| Compound | System | Method | Remark | Result |
|---|---|---|---|---|
| gaseous AsI3 | name: arsenic triiodide | PBE0-D3(BJ)//ωB97X-D3(BJ) | - | vertical IE 8.90 eV |
| Si(111), with one H on each top Si atom | etch step (*Si)GeHCl2 → *SiH + GeCl2(g) (GeCl2 leaving), 1.15 nm² cell | rev-vdW-DF2//r2SCAN+rVV10 | not checked against measurements | reaction energy (to the adsorbed products, before desorption) 0.31 eV |
| the reaction SiF2I2* → SiF2I* + I* on Si-terminated MnP-type RhSi(011) (axes b < a < c) | - | harmonic transition-state theory on r2SCAN+rVV10//rev-vdW-DF2 | the same calculation in rev-vdW-DF2 missed its lab check on barriers | log10 of the forward rate constant in s⁻¹ at 200 °C 10.0; log10 of the forward rate constant in s⁻¹ at 300 °C 10.6; log10 of the forward rate constant in s⁻¹ at 400 °C 10.9; log₁₀(k_−1/s⁻¹), reverse step, per site with θ = 1 for each reacting adsorbate, T = 300 °C -3.7; log10 of the reactive sticking probability at 300 °C -0.5 |
| amorphous phase of InGaZnO4 (270 K/ps quench) | O atom (bonded to 2 In and 1 Ga; 2.55 Å from the defect) at an O vacancy holding one H (charge +1; as H on metal; the missing O was bonded to 2 In and 2 Ga; nearest metals Ga at 1.9 Å, In at 2.2 Å, Ga at 2.6 Å, In at 2.8 Å and In at 3.5 Å) | r²SCAN | not checked against measurements; a learned potential made the glass; without the cell's charged background, about 0.2 eV higher per unit of positive charge; with the core hole its sign may differ | initial-state ΔBE(O 1s) vs. the O mean in the defect-free film -0.24 eV; initial-state O 1s core-level shift (CLS) from the same atom's binding energy in the pristine structure -0.20 eV |
| low-density amorphous SiO2 | one H2O molecule, at the migration bottleneck of one glass model, inside a ring with 7 Si and 7 O members, centred 2.38 Å from the nearest atom before gas insertion, tightest contact 1.89 Å from guest H to host O | r2SCAN on r2SCAN+rVV10 geometries | not checked against measurements; the glass is a bond-switching model; one of the path's saddles is unconfirmed, so the barrier may be too low; a lower path may be missing | permeation activation energy EP (maximum along the most favorable pathway through the glass, measured from the free gas) 0.06 eV; percolation barrier for diffusion through the glass, measured from the deepest site 0.43 eV |
| second intermediate in the aqueous cleavage of the Si-O bond of SiH2(OSiH3)-OSiH3 (a cluster model of hydrogen silsesquioxane) by water | 3 further explicit waters, in pure water, associative path; at this point: adduct | ωB97M-V/SMD//B3LYP-D4 | - | WBI of the Si–O bond to the leaving group 0.43; net atomic charge of the silicon centre from intrinsic atomic orbitals 1.35 e; partial charge on the leaving oxygen from intrinsic atomic orbital analysis -0.97 e |
| hydrogenated amorphous silicon carbon nitride (SiCN:H) with 39 at.% H (model composition Si36N22C28H54) | one Ar atom, at the transition state in the bottleneck of one simulation cell, centered 2.05 Å from the nearest atom of the unperturbed glass, shortest contact Ar···H 2.21 Å | r2SCAN+rVV10 | the glass is a bond-switching model | harmonic vibrational frequency of the guest's highest mode with the glass atoms frozen 210 cm-1; 2nd highest harmonic eigenfrequency of the guest with the glass immobilised 140 cm-1 |
| polar o-phase ZrO2 (Pca2_1) doped with Al on 6.25% of cation sites, with 1.56% of the O sites vacant for charge compensation and a further 1.56% vacant uncompensated | zero stress, single Zr30Al2O62 SQS, homogeneous polarization switching via the tetragonal phase | r2SCAN+rVV10 | this method missed its lab check; real films switch at far lower fields | intrinsic switching field from the maximum slope of the energy path, forward 10.4 MV/cm; homogeneous-switching coercive field from the path's steepest slope, backward 4.1 MV/cm |